[RPBE] Mo (space group Im3̄m, no. 229), pure shear stress on the (123) plane in the [111̄] direction (remark: not checked against measurements): engineering shear strain at the peak stress = 24.5 %
[HSE06-D3(BJ)//r²SCAN+rVV10] bare β-Ga2O3(010), reaction Ga* + SiF4(g) → [1 Si in Ga's place, with 1 F adsorbed]* + GaF3(g) at a top Ga atom (originally bonded to 3 O), 1.37 nm² cell (remark: not checked against measurements; the surface is metastable, as it has a lower form): reaction energy of the conversion = 0.17 eV
[ωB97M-V//ωB97X-D3(BJ)] gaseous AgCl(PH3), name: chloro(phosphine)silver: Ag 5s share of the extra electron's orbital in the relaxed anion = 36 %, H 1s share of the extra electron's orbital in the relaxed anion = 20 %, P 3p share of the extra electron's orbital in the relaxed anion = 16 %, P 3s share of the extra electron's orbital in the relaxed anion = 6 %, Cl 3p share of the extra electron's orbital in the relaxed anion = 4 %, share of the extra electron's orbital in the relaxed anion that lies outside the free atoms' occupied shells = 18 %
[PBEsol ΔSCF on r²SCAN+rVV10 geometries] clean NiAl(110), surface Ni atom (bonded to 6 Al and 4 Ni, and to Si of the adsorbate; 0.1 Å below the adsorbate-free surface's top heavy atom; one of 2 alike) beside intact adsorbed SiCl2, adsorbed at an areal density of 1.08/nm² (remark: its lab check passed, but had no case like this): core-level Ni 2p3/2 binding energy (from the Fermi level, calibrated to one measured line) = 853.12 eV, core-level Ni 2p3/2 binding-energy shift (relative to the substrate's own line) = 0.25 eV
[ωB97X-D3(BJ)] gaseous TiCpH2⁺, triplet, rearranged, cation of: (cyclopentadienyl)dihydridotitanium: zero-point energy = 2.694 eV
[DFT (r2SCAN)] amorphous In-Ga-O with In:Ga = 1:1, O atom (bonded to 3 In and 1 Ga; 3.95 Å from the defect) at interstitial H (charge -1; as H on metal; nearest metals Ga at 1.7 Å, In at 2.0 Å, Ga at 3.3 Å, In at 3.3 Å and In at 3.4 Å) (remark: not checked against measurements; a learned potential made the glass; usually not the lowest form at this charge; without the cell's charged background, about 0.2 eV higher per unit of positive charge; with the core hole its sign may differ): initial-state O 1s binding-energy shift (relative to its element's mean in the defect-free film) = -0.05 eV, initial-state O 1s binding-energy shift (relative to the same atom without the defect) = -0.21 eV
[DFT (r2SCAN)] BAs (space group F-43m), coherent twin boundary on (111), a rotation twin, under 2% compressive biaxial strain in the plane: expansion normal to the fault = 0.015 Å, step in an electron's potential energy across the fault (going towards the cation face) = -0.019 eV
[binary-encounter-Bethe (BEB) theory on Hartree-Fock orbitals with an ωB97M-V threshold] gaseous CuEt, name: ethylcopper (remark: not checked against measurements; Hartree-Fock's electronic state may differ from DFT's): total electron-impact ionization cross section at 10 eV = 0.303 Å², total electron-impact ionization cross section at 12 eV = 0.646 Å², total electron-impact ionization cross section at 15 eV = 1.44 Å², total electron-impact ionization cross section at 20 eV = 3.13 Å², total electron-impact ionization cross section at 30 eV = 5.58 Å², total electron-impact ionization cross section at 50 eV = 7.87 Å²
[LAK on r²SCAN geometries] β-Ga₂O₃ (space group C2/m) doped with 3.2×10²¹ cm⁻³ Nb (8.33% substitution on the Ga sublattice), ordered array of neutral impurities, 6 nearest-neighbor O, pure host's r2SCAN lattice, local symmetry C_s, spin-orbit coupling neglected (remark: the same calculation in HSE06 missed its lab check; dopant states pin the Fermi level, so the carrier count is an estimate): rise of the absorption edge (undoped host with as many electrons in rigid bands) = 0.522 eV, optical effective mass (undoped host with as many electrons in rigid bands) = 0.345 m_e, unscreened plasma energy (undoped host with as many electrons in rigid bands) = 1.07 eV
[HSE06-D3//r²SCAN+rVV10] HBr/wz-ZnO(101̄0) (clean), molecularly adsorbed at 0.75 per nm² (remark: not checked against measurements; at best metastable, as a reacted form is lower in r2SCAN+rVV10): adsorption energy (negative if bound) = -0.63 eV
[DFT (r2SCAN)] low-density amorphous structure of InGaZnO₄ at 5.53 grams per cubic centimetre, O atom (bonded to 1 In, 1 Ga and 2 Zn; 3.79 Å from the defect) at interstitial H (charge -1; as a hydroxyl; nearest metals Ga at 2.3 Å, Zn at 2.4 Å, Zn at 2.7 Å, Ga at 2.8 Å and In at 2.9 Å) (remark: not checked against measurements; a learned potential made the glass; metals trap two of the electrons, and in HSE06 such forms are almost never as stable as charge +1; without the cell's charged background, about 0.2 eV higher per unit of positive charge; with the core hole its sign may differ): initial-state O 1s binding-energy shift (relative to its element's mean in the defect-free film) = 0.19 eV, initial-state O 1s binding-energy shift (relative to the same atom without the defect) = 0.11 eV
[rev-vdW-DF2] decomposition of surface-bound WO₂F₂ to surface-bound WO₂F and fluorine adatom on W(110) (remark: this method puts whole depositions too far uphill): reaction energy (each species adsorbed separately) = -0.12 eV
[rev-vdW-DF2] MoO(OH)Cl₂* → MoO(OH)Cl* + Cl* on the Mo/N-terminated β-Mo₂N(001) surface: Mo-Cl distance in the transition state (breaking bond) = 3.15 Å, magnitude of the transition state's imaginary frequency (rigid slab) = 95 cm-1, net Bader charge on the adsorbate in the transition state = -1.48 e, zero-point correction to the forward barrier = -0.03 eV
[r²SCAN+rVV10] bare GaAs(110), reaction Zn(CH3)2(g) → ZnCH3* + CH3* (dissociative adsorption; ZnCH3 goes to the As atom and CH3 to the Ga atom) at two bonded surface atoms (bare Ga and bare As), 1.35 nm² surface cell (remark: not checked against measurements): adsorption energy before reaction (negative if bound) = -0.58 eV, reaction energy (from the separated reactants to the product) = -1.38 eV
[optB88-vdW//rev-vdW-DF2] the reaction BBB* → B2* + B* on Al-terminated θ-CuAl2(001) (remark: not checked against measurements): reaction energy (each species adsorbed separately) = 0.13 eV
[HISS] 4H-SiC, interstitial rhodium atom, spin-polarized, total moment 1 μB at charge state +2 and 2 μB at charge state +1 (remark: the spin is unsure; the carrier changes its orbital on the way; from an extrapolated curve; such barriers missed their lab check, and real ones can be far lower): classical capture barrier from the configuration-coordinate curves (hole capture at charge +1) = 0.31 eV
[scalar-relativistic LDA] neutral Be atom interacting with a neutral O atom in vacuum, lowest state found, referenced to the free atoms (remark: not checked against measurements): interaction energy (1.2 Å apart) = -5.782 eV
[transition-state theory on r²SCAN+rVV10] hydroxylated m-HfO₂(001) (7.6 bridging OH nm⁻²), reaction O-H* + TaCl5 → O-TaCl4* + HCl (first ligand exchange), 1.06 nm² surface cell (remark: this method missed its lab check on barriers; a lower path may exist): log10 of the rate constant of crossing the barrier in s⁻¹ (from the adsorbed state, 100 °C) = 5.1, log10 of the rate constant of crossing the barrier in s⁻¹ (from the adsorbed state, 200 °C) = 6.7, log10 of the rate constant of crossing the barrier in s⁻¹ (from the adsorbed state, 300 °C) = 7.7, log10 of the rate constant of crossing the barrier in s⁻¹ (from the adsorbed state, 400 °C) = 8.5
[DD-r²SCAN] baddeleyite (ZrO₂), substitutional tungsten impurity at the zirconium site, ground-state configuration in each charge state (remark: the supercell may bias an open shell's anisotropy; not checked against measurements): slope of the formation energy with tensile biaxial strain in the (001) plane (charge 0) = 48 meV/%, slope of the formation energy with tensile strain under uniaxial stress along [100] (charge 0) = 8 meV/%
[rev-vdW-DF2] AlH₃(N(CH₃)₃) on RuAl(100), Al termination: zero-point energy change on adsorption = 0.08 eV, net Bader charge on the adsorbate = -0.58 e, work function change on adsorption (one adsorbate per 1.07 nm²) = -1.03 eV, highest harmonic wavenumber of the adsorbate = 3048 cm-1
[r²SCAN+rVV10] unsupported defect-free hexagonal BL SiO₂ carrying a single argon atom, in its well within the opening: distance from the sheet's mid-plane = 0.00 Å, Bader charge of Ar = -0.01 e, shortest distance from the guest Ar to the sheet's O = 3.09 Å, shortest distance from the guest Ar to the sheet's Si = 3.45 Å, widening of the opening (mean in-plane move of the nearest atoms away from the guest) = 0.01 Å, largest displacement of an atom of the sheet = 0.06 Å
[r²SCAN+rVV10] a-SiN:H with 20 at.% H (Si₄₄N₆₂H₂₆ model), reaction Si-H + HBr → Si-Br + H2 of one molecule with one Si-H bond, one representative scissile bond of 1.48 Å, first coordination shells: 2 H and 2 N around the attacked Si, 1 Si around the leaving H (remark: this method missed its lab check on reaction energies; the glass is a bond-switching model): reaction energy (from the free gas and the empty glass, with the by-product removed to the gas, negative if favourable) = -0.17 eV
[DFT (r2SCAN)] Si (space group Fd-3m), interstitial Mo at the 90° Shockley partial, Burgers vector 1/6⟨112⟩, line along ⟨110⟩, glide plane (111), core structure: glide set, with the double-period reconstruction, one defect per 15.4 Å of line (remark: not checked against measurements): transition level above the bulk valence band (+1/0, in the bulk) = 0.08 eV
[r²SCAN+rVV10] amorphous SiO2 with 4.1 OH per nm², C atom (in C4H10AlO; bonded to H, O and 2 C) of reacted AlMe2(OiPr) (split into C4H10AlO (on O) and CH3 (on Si)), coverage 0.69 per nm² (remark: one small patch, and a learned potential made the glass; the surface is metastable, as it has a lower form; other products may be lower): bond length C-H = 1.09 Å, bond length C-O = 1.44 Å, bond length C-C = 1.52 Å, height above the adsorbate-free surface's top heavy atom = 1.7 Å
[RPBE] C54 TiSi2 (space group Fddd), vacancy of Ti (remark: not checked against measurements): relaxation volume = -3.7 Å³, slope of the formation energy with tensile biaxial strain in the (001) plane = 66 meV/%, slope of the formation energy with tensile strain under uniaxial stress along [100] = 46 meV/%
[DFT (PBEsol)] ZB GaN containing 25% ytterbium (cation basis), stress-free, Ga₃₆Yb₁₂N₄₈ SQS supercell, one configuration (remark: not checked against measurements): lattice constant a = 4.655 Å
[harmonic transition-state theory on RPBE//rev-vdW-DF2] reaction Sc(CH3C(O)CHC(CH2)O)(acac)* → Sc(acac)* + CH3C(O)CHC(CH2)O* on Al/Sc-terminated Al3Sc(111), acac: acetylacetonate: log10 of the forward rate constant in s⁻¹ (200 °C) = -4.5, log10 of the forward rate constant in s⁻¹ (300 °C) = -1.5, log10 of the forward rate constant in s⁻¹ (400 °C) = 0.7, log10 of the backward rate constant in s⁻¹ (300 °C, per site at unit coverages) = 0.3
[rev-vdW-DF2//r²SCAN+rVV10] a-Al₂O₃ (7.2 OH/nm²), reaction OH* + BuPO3H2 → O2P(OH)Bu* + H2O (BuPO3H2 = butylphosphonic acid), 1.11 nm² supercell (remark: not checked against measurements; one patch of a glass that a learned potential made; the path is probably at a poor site; the slab has a lower form): reaction energy (from the separated reactants to the separated products, with the surface annealed) = -0.97 eV
[r²SCAN+rVV10//rev-vdW-DF2] adsorbed CH₃ on Ir(211) (remark: the same calculation in rev-vdW-DF2 missed its lab check on binding energies): harmonic free energy of adsorption at 10 Pa (200 °C) = -1.51 eV, harmonic free energy of adsorption at 10 Pa (300 °C) = -1.27 eV, harmonic free energy of adsorption at 10 Pa (400 °C) = -1.03 eV
[HSE06 ΔSCF] SiO₂/strained-Si₀.₇₅Ge₀.₂₅(110) (in-plane lattice constant of Si), O atom (bonded to 2 Si at 1.62 Å with an angle of 121°; 5.1 Å into the amorphous SiO2 from the interface) in a stack (remark: atoms' shifts narrowly missed their lab check; one small model of the interface): core-level O 1s binding-energy shift (relative to the mean line inside the amorphous SiO2) = -0.06 eV
[DFT (r2SCAN)] wurtzite Zn0.67Mg0.33O with Hf on 4.17% of the cation sites and compensating vacancies on 4.17% of the cation sites, stress-free, one quasi-random Zn28Mg16Hf2O48 cell, single domain (remark: not checked against measurements): piezoelectric constant e33 = 1.61 C/m², piezoelectric constant e31 = -0.46 C/m², piezoelectric constant e15 = -0.36 C/m², piezoelectric constant e31,f of a clamped film = -1.68 C/m²
[HSE06 on r²SCAN geometries] InAs (space group F4̄3m, no. 216), Te substituting for As at the (110) antiphase boundary, translated along the interface relative to the ideal geometry, total charge +1 (remark: not checked against measurements): segregation energy (on the site nearest the fault plane, negative if bound) = 0.252 eV, segregation energy (on the lowest site near the fault, negative if bound) = 0.000 eV